Crystal  System  Method  Remark  Result
bare (001) surface of monoclinic HfO₂  C atom (bonded to 3 H and Si; one of 3 alike) of intact adsorbed SiMe3Cl, surface coverage 0.95 nm⁻²  PBEsol ΔSCF on r²SCAN+rVV10 geometries  not checked against measurements; the surface is metastable, as it has a lower form; at best metastable, as a reacted form is lower; a bond of the surface opens  ΔBE(C 1s) vs. C bonded to 3 H and 1 Si in Me3SiCl(g) 0.19 eV
pristine α-Al₂O₃(1-102)  C atom (bonded to 3 H and Si; one of 3 alike) of intact adsorbed SiMe3Cl, surface coverage 0.82 nm⁻²  HSE06 ΔSCF on r²SCAN+rVV10 geometries  not checked against measurements; at best metastable, as a reacted form is lower  ΔBE(C 1s) vs. C bonded to 3 H and 1 Si in Me3SiCl(g) -0.35 eV
SiO₂/4H-SiC(11-20)  C atom (bonded to 3 Si at 1.77 to 1.79 Å; 2.2 Å from the defect's centre; 0.7 Å into the 4H-SiC from the interface) at a Si vacancy with added 2 H (charge -2; 2.2 Å into the 4H-SiC from the interface) in a stack  HSE06 ΔSCF  atoms' shifts narrowly missed their lab check; one small model of the interface  C 1s core-level shift relative to the mean binding energy inside defect-free 4H-SiC -2.67 eV
SiO₂(101) (α-cristobalite, OSiMe3: 2.4 nm⁻², OH: 2.4 nm⁻²)  C atom (in a molecule with no bond to the surface; bonded to 2 H and 2 C; one of 2 alike) of intact adsorbed 3-hexyne, surface coverage 0.61 nm⁻²  r²SCAN ΔSCF on r²SCAN+rVV10 geometries  not checked against measurements; one of several forms of this termination; at best metastable, as a reacted form is lower  core-level C 1s binding-energy shift (relative to C bonded to 2 H and 2 C in gaseous hexyne) -0.65 eV; initial-state part of the C 1s shift (relative to C bonded to 2 H and 2 C in gaseous hexyne) 0.22 eV; final-state (screening) part of the C 1s shift (relative to C bonded to 2 H and 2 C in gaseous hexyne) -0.87 eV